DD-PBE0 on HSE06 geometries run on diamond cubic silicon (No. 227), carbon–antimony complex (C_Si–Sb_Si), charge 0, spin 1/2, about C3v symmetry, nucleus: Si with 4 Si at 2.35 to 2.37 Å, 5.63 Å from the atom with the most spin, mean of 3 alike finished: site spin magnetisation (Voronoi-cell integration) = 0.011 electrons